DFT results

PBE0-D3(BJ) run on the gas-phase reaction Pb(NEtMe)2 → Pb(NEtMe) + NEtMe finished: interatomic distance from lead to the nitrogen atom of the leaving ligand in the reactant = 2.140 Å, cumulative Wiberg-Mayer bond order of the leaving ligand to the remaining fragment = 0.97, relaxed force constant of the bond that breaks = 230 N/m, total Bader charge of the departing ligand in the reactant complex = -0.50 e, vertical electronic dissociation energy (unrelaxed fragments) = 225 kJ mol⁻¹